Q: What does HSE06@PBE give for a freestanding sheet of InTe in P63/mmc (1 layer)?
A: The ionization potential (IP) is 5.80 eV.

Task: estimate the LDA result for a freestanding sheet of ordered In0.5Ga0.5Se in P63mc (1 layer) (remark: doubtful).
Answer: ionization potential (IP) 5.94 eV

Q: What does PBEsol give for the F4PbSr(11-20) surface in R-3m (8.3 Å film)?
A: The ionization potential (IP) is 6.21 eV.

Task: estimate the PBEsol result for the (001) surface of CdSb in Pbca (8.7 Å film).
Answer: ionization potential (IP) 4.46 eV